* monoclinic Ac2La6O10NF (Pm): r2SCAN meta-GGA shear modulus G 39 GPa, Young modulus 105 GPa
* KGa2Mo6N9 (P-6c2), interstitial He: r2SCAN meta-GGA interstitial helium binding energy -0.12 eV, effective volume of one added helium atom 0.7 Å3, net cell magnetic moment change ΔM for one added He atom 0.00 μB